According to DFT-LDA, a sheet of W2Mo2S7Se [Pm] (1 layer) (remark: doubtful) has a valence band maximum below the vacuum level of 5.86 eV. According to DFT-LDA, Fe incorporated on the Mo sublattice (Fe_Mo) (next to 6 Se) in Mo₂SSe₃ [P3m1, no. 156] (sublattice concentration 1/8) has a calculated electronic gap between occupied and empty levels of 0.048 eV. At the PET-MAD-S 1.6 (machine-learned potential) level, the (001) surface of MgPb [Pmma] (21.4 Å film) (remark: doubtful) shows a γ_surf of 0.37 J m-2. According to GW (G₀W₀@PBE), ZrMo₂O₈ [P-3m1, no. 164] has a calculated E_g of 4.94 eV. At the SevenNet-l3i5+D3(BJ) (machine-learned potential) level, the (100) surface plane of RbAuO₂ [Cmcm, no. 63] (7.1 Å slab) shows a γ_surf of 0.32 J m-2. According to DFT (PBEsol), Mg incorporated on the Li sublattice (Mg_Li) in LiH [I4/mmm, no. 139] (1-in-27 doping, with -1% equibiaxial strain parallel to (001)) has a calculated maximum bandgap in the neighbourhood of the Fermi energy of 2.217 eV and a calculated electronic gap between occupied and empty levels of 0.000 eV. At the PET-MAD-S 1.6 (machine-learned potential) level, Br incorporated on the S sublattice (Br_S) in HfReS₂Se₂ [P-6m2, no. 187] (sublattice concentration 1/8) (remark: doubtful: it includes the strain energy of another functional's geometry) shows a substitutional energy of 1.17 eV. According to PBE+D3(BJ), Bi₄Sb₄Se₅STe₆ [Pm, no. 6] has an average volume per atom of 29.5 Å³ per atom. According to DFT (r2SCAN), a nanosheet of Sb₄SeS₅ (remark: doubtful) has a valence band maximum below the vacuum level of 6.01 eV. At the DFT (PBE) level, C [Fd-3m] shows a calculated E_g of 4.26 eV. In the lab, it shows a band gap of 5.45 eV (diamond, undoped). At the DFT-LDA level, a neutral Sb antisite on the Te site (Sb_Te) (site 3 of 6) in a sheet of BiSb₃Te₆ (cell size N_atoms = 20) shows a vacuum work function of 5.08 eV. At the PET-MAD-S 1.6+D3(BJ) (machine-learned potential) level, InGa₂Al₂As₅ [Cm, no. 8] shows an incompressibility of 66 GPa.